Calculated properties

rev-vdW-DF2+U gives trigonal Cd5MgSe4Te2 (space group P31m) a computed band gap of 0.58 eV.

DFT (PBEsol) gives trigonal Rh9Ta2Zr (space group P-3m1) (-1% uniaxial strain along [11-20]) a computed band gap of 0.00 eV.

LC-ωPBE gives trigonal Cs3NaO8W2 (space group P-3m1) a computed band gap of 11.96 eV.

HSE06 hybrid DFT predicts that rhombohedral Pb4S4SeSn (space group R-3m) (+1% biaxial strain in the (0001) plane) has a computed band gap of 0.47 eV.

HSE03 predicts that TaNb2Ru6Pt3 (space group C2/m) has a computed band gap of 0.00 eV.

r2SCAN meta-GGA gives trigonal Ga2In2NSb3 (space group P3m1) (on the lattice of In2Al2NSb3) a computed band gap of 0.00 eV.

HSE12s predicts that orthorhombic CN2V3 (space group Immm) has a computed band gap of 0.00 eV.

ωB97X predicts that hexagonal AgRbTe (space group P-6m2) (on the lattice of CsAgTe) has a computed band gap of 4.96 eV.

r2SCAN meta-GGA gives tetragonal C4NbTaTi2 (space group P4mm) a computed band gap of 0.00 eV.

HSE06+D3(BJ) gives trigonal Hf2S2Se4Zr (space group P3m1) a computed band gap of 0.88 eV.

HSE06 hybrid DFT gives tetragonal Al3CuIr4 (space group P4/mmm) a computed band gap of 0.00 eV.

HSE06 hybrid DFT predicts that triclinic AlCdGaNa2Te8Zn3 (space group P1) has a computed band gap of 2.16 eV.

optPBE-vdW gives rhombohedral RaSSrTe (space group R3m) (on the lattice of BaSrSTe) a computed band gap of 1.73 eV.

HSE06 hybrid DFT gives B5N4As (space group Imm2) (remark: doubtful) a computed band gap of 0.32 eV.

DFT (PBEsol) predicts that wurtzite SeZn (+2% biaxial strain in the (11-20) plane) has a computed band gap of 1.03 eV. As measured, unstrained SeZn (wurtzite, P63mc) has a band gap of 2.8 eV.

optB88-vdW gives tetragonal InN4Sc3 (space group I4/mmm) a computed band gap of 0.67 eV.